First-principles data

Compound	Space group	Case	Theory	Result
VRu2B	P21/c	no spin	DFT (r2SCAN)	formation energy per atom -0.34 eV atom⁻¹
ZrF2	P63/mmc	-	r2SCAN+rVV10	magnetization M 0.00 μ_B/atom
Mg3Fe13V8O32	C2/m	-	DFT (r2SCAN)	largest atomic magnetic moment 3.55 μ_B; volume magnetization μ0M 0.00 T; energy of the lowest non-ferromagnetic order relative to the ferromagnetic state -223 meV per magnetic atom
NaNiO2 (sodium nickelate)	P3121	(01-12) facet	DFT (r2SCAN)	surface energy 0.84 J m-2
Eu3Dy2Si3	C2/m	-	DFT (r2SCAN)	ρ_calc 6.81 g/cm³; energy relative to competing phases 15 meV per atom; electronic DOS g(EF) 0.44 per eV per atom
LiSr3Ni2N3	Cccm	-	DFT (r2SCAN)	theoretical minimum direct band gap 0.27 eV; theoretical band gap in the presence of spin-orbit coupling 0.15 eV
WO2	Pmna	-	r2SCAN+U	m_net per magnetic atom (spins free to rotate) 0.00 μ_B
orthorhombic calcium ferrate(IV)	-	-	DFT (r2SCAN)	magnetization M 0.00 μ_B/atom
(C2H5ON)(As4O6)	C2	-	HSE06+D3	theoretical electronic band gap 5.27 eV
CoPd5ZnS2	I-4m2	-	DFT (r2SCAN)	magnetization M 0.00 μ_B/atom
Li4SeO5	I4/m	-	hybrid DFT (HSE06)	theoretical electronic band gap 3.79 eV
ordered Mg0.5Cd0.5Te0.5Se0.5	R3m	-	hybrid DFT (HSE06)	theoretical minimum direct band gap 1.83 eV; theoretical band gap in the presence of spin-orbit coupling 1.53 eV
SrInRhO4	P21/c	-	DFT (r2SCAN)	ρ_calc 7.08 g/cm³; energy relative to competing phases 18 meV per atom; E_coh 4.90 eV atom⁻¹
Zr3O	Imma	(110) facet	DFT (r2SCAN)	surface energy 1.90 J m-2
Ir4Ge3	P21/m	-	DFT (r2SCAN)	cell volume per atom 15.6 Å^3/atom
HoTi2Al	I4/mmm	-	DFT (r2SCAN)	ρ_calc 5.77 g/cm³; energy relative to competing phases 72 meV per atom; electronic DOS g(EF) 0.85 per eV per atom
SrCu2F6	Pmn21	-	DFT (r2SCAN)	ρ_calc 4.34 g/cm³; energy relative to competing phases 63 meV per atom; E_coh 4.24 eV atom⁻¹
TiPt6In	Fm-3m	-	DFT (r2SCAN)	theoretical electronic band gap 0.00 eV
NbCo3P2	Amm2	-	r2SCAN+rVV10	formation energy per atom -0.71 eV atom⁻¹
C11b niobium disilicide	-	(105) facet	DFT (r2SCAN)	surface energy 1.85 J m-2
Ni2Pd16B3	C2/m	-	DFT (r2SCAN)	formation energy per atom -0.15 eV atom⁻¹
Cu3NiO5	P-1	-	r2SCAN+U	largest atomic magnetic moment 1.53 μ_B; volume magnetization μ0M 0.00 T
CoSnWO6	P2	-	r2SCAN+U+rVV10	largest atomic magnetic moment 2.60 μ_B; volume magnetization μ0M 0.00 T; energy of the lowest non-ferromagnetic order relative to the ferromagnetic state -5 meV per magnetic atom
InTiO3	P-1	-	r2SCAN+U	formation energy per atom -2.51 eV atom⁻¹